Simulation summary

hexagonal La2O3, vacancy–F defect pair (V_O–F_O), charge -1, spin 1, on the O site with 6 La at a mean 2.73 Å and the O site with 4 La at a mean 2.39 Å, about Cs symmetry, nucleus: La with 7 O at 2.32 to 2.75 Å, 6.62 Å from the atom with the most spin, mean of 2 alike | r2SCAN on HSE06 geometries (remark: hardly checked against measurements for such a metal; the orbital term is left out, and may be large; the isotropic part lacks core polarization) | ¹³⁹La isotropic hyperfine coupling constant: 8.52 MHz | axial component T of the ¹³⁹La A-tensor (A∥ = a_iso + 2T): -0.15 MHz